[DFT-PBEsol] ordered Na0.75Li0.25F (space group No. 221) (remark: doubtful: the cell and its end members may not have kept one structure): energy of mixing from LiF and NaF in the Fm-3m structure = 48.84 meV/atom